trigonal In$_3$GaTe$_4$ in P3m1, #156, (0001)-plane biaxial strain: -3% / TASK / directionally averaged hole effective mass (harmonic mean) 0.320 mₑ
tetragonal Cd$_5$SeTe$_4$ in I-4, #82, uniaxially strained by +4.5% along [110], zero transverse strain / DFT (PBEsol) / directionally averaged hole effective mass (harmonic mean) 0.139 mₑ / E$_{strained}$ − E$_{unstrained}$ 11.88 meV/atom / tension-positive uniaxial stress 2.652 GPa
BaSrHf2O6 in Cmmm / DFT (PBEsol) / directionally averaged hole effective mass (harmonic mean) 1.196 mₑ / modulus of rigidity (Hill average) 103.1 GPa / Young's modulus (Voigt–Reuss–Hill average) 256.3 GPa / VRH Poisson's ratio 0.243 / polycrystalline P-wave velocity 6.131 km/s
MgO, +2.4% biaxial strain parallel to (001), zero out-of-plane strain / DFT (PBE) / directionally averaged hole effective mass (harmonic mean) 0.845 mₑ